crystal, space group, case, functional, remark, result
Fe10SiGe, C2/m, -, SevenNet-l3i5 (machine-learned potential), -, average volume per atom 11.4 Å³/atom
K2TeBr4I2, C2/m, -, r²SCAN, without LO-TO splitting, highest optical phonon frequency at Γ 184 cm⁻¹
Br₂CaHg, R3̄m, -, MS-PBEl, doubtful: it relaxed to a cell whose proportions differ from the given one's by over 8%, average electron effective mass 0.57 m_e
BaNb₂O₆, C2/m, "-2.4% uniaxial deformation along [001], cell otherwise fixed", HSE, -, mean distance to the closest neighbouring atom 1.939 Å; shortest O–X distance (X in the first shell) 1.792 Å; d_max from O to its first coordination shell 2.176 Å
Al₂Ga₂N₃Sb, Cmm2, -, LDA, -, density of states within about 0.2 eV of the Fermi energy 0.310 states/eV per atom
Al5PBi2Sb2, R3m, +0.8% biaxial strain in the (0001) plane, HISS, -, calculated bandgap 0.76 eV
GeO₈Si₂Sn, P2/m, -, GGA-PBEsol, -, average volume per atom 9.3 Å³/atom
In6AlN7, I-4m2, -, GGA-PBEsol, without LO-TO splitting, highest optical phonon frequency at Γ 626 cm⁻¹